ordered Co2Ga0.5Al0.5Sn (space group Pmmm, orthorhombic) was studied in PBEsol (remark: doubtful: two programs disagree under PBEsol), where its mixing energy relative to Co4GaAl3 and Co4GaSn3 in the Pmmm structure equals 22.96 meV/atom.